- FeTaO4 (space group Pbcn): r²SCAN+U electron mass (along a) 3.3 m_e, electron mass (along c) 4.4 m_e
- C20H13BrO5 (space group P-1): r²SCAN+rVV10 electron mass (along a) 4.5 m_e, electron mass (at 8° from c) 15 m_e
- LiVO2(TeO3) (space group P2_12_12_1): DFT (r2SCAN) electron mass (along a) 9.0 m_e, electron mass (along c) 23 m_e, electron mass (along b) 32 m_e
- C7H4S3 (space group C2/c): r²SCAN+rVV10 electron mass (at 3° from the normal to the bc plane) 5.5 m_e, electron mass (along b) 11 m_e, electron mass (at 3° from c) 12 m_e
- Rb2ZnI4 (space group P2_1/m): r²SCAN+rVV10 electron mass (along b) 0.38 m_e, electron mass (at 13° from c) 0.41 m_e, electron mass (at 13° from the normal to the bc plane) 0.82 m_e
- FrLiMgTe2 (space group I-4m2): r²SCAN+rVV10 electron mass (in the ab plane) 0.37 m_e, electron mass (along c) 0.43 m_e
- Rb3Np2PuTe6 (space group P-31m): r²SCAN+rVV10 electron mass (in the ab plane) 36 m_e, electron mass (along c) 42 m_e
- CuCd3Br8 (space group C2/m): r²SCAN+rVV10 electron mass (along b) 34 m_e, electron mass (at 2° from c) 35 m_e
- C8H22I6N2Pb (space group P2_1/c): r²SCAN+rVV10 electron mass (along b) 0.31 m_e, electron mass (along c) 0.32 m_e
- ordered Ba0.5Ca0.5Te (space group R3m): r²SCAN+rVV10 electron mass (in the ab plane) 0.49 m_e, electron mass (along c) 0.74 m_e
- Cs2PuS3 (space group P21/m): r²SCAN+rVV10 electron mass (along b) 9.4 m_e
- LaCuSnS3 (space group Cmcm): DFT (r2SCAN) electron mass (along a) 0.50 m_e, electron mass (along c) 2.0 m_e, electron mass (along b) 2.9 m_e
- Cs2CO3 (space group P2_1/c): DFT (r2SCAN) electron mass (at 5° from [10−1]) 0.53 m_e, electron mass (at 13° from [101]) 0.59 m_e, electron mass (along b) 0.61 m_e
- K3GeSe3 (space group C2/m): r²SCAN+rVV10 electron mass (at 3° from c) 0.49 m_e, electron mass (along b) 0.74 m_e, electron mass (at 3° from the normal to the bc plane) 0.92 m_e
- C11H9F2N3O (space group P-1): r²SCAN+rVV10 electron mass (at 10° from b) 22 m_e
- C18H13NO2 (space group P-1): r²SCAN+rVV10 electron mass (at 10° from [110]) 14 m_e, electron mass (at 6° from [1−10]) 24 m_e